LiTiRuBi [F-43m]; DFT-PBEsol (remark: doubtful); mean high-frequency relative permittivity: 23.27; polarization-averaged long-wavelength refractive index: 4.824